Calculations on Ga4Al2PAs5 (space group Cm) with PET-OMat-S (machine-learned potential) yield a K0 of 64 GPa. Calculations on ZrNbCN (space group P4mm) (P4mm-ordered, unlike-pair fraction 17%) with PBEsol (remark: doubtful: it includes the strain energy of another functional's geometry) yield a formation energy from the elements of -1.18 eV/atom. Calculations on ThFe2 (space group Fd-3m) (using the ThOs2 cell parameters) with PBEsol yield a K0 of 63 GPa. With PBEsol, we obtain for TlBiSeTe (space group R3m) ((0001) biaxial strain, ε = -2%) an average volume per atom of 30.7 Å3/atom. Calculations on spinel CuCo2Se4 with PBE yield a near-Fermi-level density of states (DOS, window half-width ≈ 0.4 eV) of 0.470 states/eV per atom. Calculations on a two-dimensional crystal of In5GaTe2Se4 (+3% in-plane biaxial strain) with PBE yield a directional harmonic mean hole mass ⟨1/mh*⟩⁻¹ of 2.671 m0. With EAM (force field), we obtain for MoAl2 (space group P4/mmm) (-1.5% biaxial strain in the (001) plane) an average volume per atom of 21.6 Å3/atom. With r2SCAN, we obtain for VSnSe4 (space group P-3m1) a near-Fermi-level density of states (DOS, window half-width ≈ 0.4 eV) of 0.440 states/eV per atom, a spin polarization near EF of 73.65 % and a maximum local spin moment of 1.535 μB.